{"formula": "bare Cu2O(111) surface", "case": "ordered monolayer of the thiol C6H6S (R-SH → RS* + H*, R = phenyl, H* on a surface anion), coverage 3.23 molecules nm⁻², 1 per surface cell", "xc": "rev-vdW-DF2", "remark": "this kind of calculation missed its lab check; a non-stoichiometric surface may be more stable; includes a rearrangement of the surface", "coating thickness t (highest atom of the surface before coating to highest atom of the monolayer, H ignored) [Å]": 4.1}
{"formula": "the gas-phase dissociation SiBrI3 → SiBrI2 + I", "xc": "CCSD(T)//ωB97X-D3(BJ)", "remark": "not checked against measurements", "bond cleavage energy at 0 K [eV]": 2.79}
{"formula": "unsupported (011) nanosheet comprising 8 cationic layers of orthorhombic Pca21-HfO2", "case": "polar axis c, with 1 × (O²⁻ added on the positive face and O²⁻ taken off on the negative face) per 37 Å² cell", "xc": "r²SCAN+rVV10", "remark": "not checked against measurements; it may have no barrier to the lower form; only metastable", "E_vac at the face with positive polarisation charge referenced to E_vac at the face with negative polarisation charge [eV]": 1.67}
{"formula": "the intermediate in the aqueous cleavage of the Si-Si bond of SiH2(OH)-Si(SiH3)(GeH3)2 (a cluster model of SiGe) by OH⁻", "case": "3 further explicit waters, etchant at 1 mol/L, direct path with no adduct; at this point: with the bond broken and a new group on the center", "xc": "B3LYP-D4/C-PCM", "interatomic distance r(Si-Si) for the bond to the departing group [Å]": 4.141}
{"formula": "Si–Si bond oxidation by H2O2 in water at a SiH(OH)-Si edge site of the H-capped Si10 cage cluster modeling Si(100)", "case": "multistep oxidation in 1 M etchant with 3 extra explicit solvent waters", "xc": "ωB97M-V/C-PCM//B3LYP-D4", "remark": "this method missed its lab check; the change with temperature is unreliable", "common logarithm of the transition-state theory (TST) rate per bond per second in 1 molar etchant at 80 °C": -1.3}
{"formula": "lutetium-doped wurtzite GaN (16.7% of cation sites)", "case": "(0001) film, equibiaxial strain -1%, one SQS realization, cell contents Ga40Lu8N48", "xc": "r²SCAN+rVV10", "CN_eff(Ga)": 4.0, "mean bond length of gallium atoms [Å]": 1.948, "CN_eff(Lu)": 4.0, "mean bond length of lutetium atoms [Å]": 2.146, "CN_eff(N)": 3.8, "mean bond length of nitrogen atoms [Å]": 1.967}
{"formula": "La–Ge co-doped polar o-phase Hf0.5Zr0.5O2 (Pca2_1) with La on 12.5% and Ge on 6.25% of cation sites, compensated by vacancies on 3.12% of O sites", "case": "σ = 0, single SQS configuration, Hf13Zr13La4Ge2O62", "xc": "r²SCAN+rVV10", "CN_eff(Ge)": 4.4, "mean bond length of germanium atoms [Å]": 1.820, "CN_eff(O)": 3.0, "mean bond length of oxygen atoms [Å]": 2.104}
{"formula": "the reactant complex of the gas-phase reaction Si(CH3)3(N(CH3)2) + Si(OH)(OSiH3)3 → Si(CH3)3(OSi(OSiH3)3) + HN(CH3)2", "case": "singlet; second reactant: a molecular model of a lone silanol; surface modeled: silica", "xc": "ωB97X-D3(BJ)", "H-N bond distance (bond that forms during the reaction) [Å]": 1.73, "Mayer bond order (MBO) of the H–N bond created during the reaction": 0.12}
{"formula": "gas-phase dissociative ionization e⁻ + 1-C4H8 → CH3CHCHCH2 + H⁺ + 2 e⁻", "case": "parent molecule: 1-butene", "xc": "r²SCAN-D4//ωB97X-D3(BJ)", "0 K thermochemical threshold energy [eV]": 16.84}
{"formula": "La(OH)(H2O)7²⁺ (aq)", "case": "dodecahedral, S = 0", "xc": "B3LYP-D4/C-PCM with no outer waters", "largest harmonic wavenumber [cm⁻¹]": 3845}
{"formula": "gas-phase dissociative electron attachment e⁻ + AlCl2(OSiMe3) → AlCl2⁻ + OSiMe3", "xc": "r²SCAN-D4//ωB97X-D3(BJ)", "remark": "not checked against measurements", "0 K thermochemical threshold energy [eV]": 3.34}
{"formula": "β-silicon nitride", "case": "Sc replacing Si, charge state -1, free-carrier scattering neglected, directionally averaged", "xc": "HSE06 (partly with r²SCAN force constants) + T-matrix and Boltzmann transport", "remark": "the same calculation in r2SCAN missed its lab check on dopants that give free carriers; the defect's scattering is probably a little low; this method makes the pure crystal's conductivity far too high; a defect's relative effect may be much too large", "number density of defects degrading the 300 K lattice thermal conductivity by 10% [cm^-3]": 3.6e+18, "number density of defects degrading the 300 K lattice thermal conductivity by 50% [cm^-3]": 5.4e+19}
{"formula": "gas-phase dissociative ionization e⁻ + Ir(chd) → Ir + chd⁺ + 2 e⁻", "case": "chd: 1,3-cyclohexadiene", "xc": "CCSD(T)//ωB97X-D3(BJ)", "remark": "not checked against measurements; some of this molecule's thresholds have a large triples correction; includes a large, rough spin-orbit shift", "0 K thermochemical threshold energy [eV]": 10.69}
{"formula": "bare MgO(100) surface", "case": "N atom (bonded to 2 H and N, and to Mg of the surface; one of 2 alike) of intact adsorbed N2H4, at a coverage of 0.71/nm²", "xc": "HSE06 ΔSCF on r²SCAN+rVV10 geometries", "BE(N 1s) relative to E_vac of the surface prior to adsorption (single-line experimental calibration) [eV]": 405.80}
{"formula": "Si(100)-2×1 fully terminated by H–Si–Si–H dimers", "case": "reaction Si-H* + Si2Cl6 → Si-Cl* + SiH(SiCl3)Cl2 (ligand's swap with surface hydrogen; SiCl3 = trichlorosilyl), simulation cell of area 1.18 nm²", "xc": "transition-state theory on HSE06-D3(BJ)//r²SCAN+rVV10 with a ωB97M-V cluster correction", "remark": "not checked against measurements", "log10 of the pseudo-first-order rate constant (s⁻¹) for reaction of a free site with the gas at 1 Torr and 100 °C": -13.9, "log10 of the pseudo-first-order rate constant (s⁻¹) for reaction of a free site with the gas at 1 Torr and 200 °C": -10.9, "log10 of the pseudo-first-order rate constant (s⁻¹) for reaction of a free site with the gas at 1 Torr and 300 °C": -8.9, "log10 of the pseudo-first-order rate constant (s⁻¹) for reaction of a free site with the gas at 1 Torr and 400 °C": -7.5, "log10 of the first-order rate constant in s⁻¹ for barrier crossing from the adsorbed state at 100 °C": -9.7, "log10 of the first-order rate constant in s⁻¹ for barrier crossing from the adsorbed state at 200 °C": -5.0}
{"formula": "H-covered 4H-SiC(0001)", "case": "reaction SiCl2(g) + H* → SiHCl2* (insertion in a surface bond) at a surface Si atom, 0.98 nm² cell", "xc": "RPBE//r²SCAN+rVV10", "remark": "not checked against measurements", "adsorption energy prior to reaction, negative for binding [eV]": 0.16, "overall reaction energy, from the separated reactants to the product [eV]": -0.41}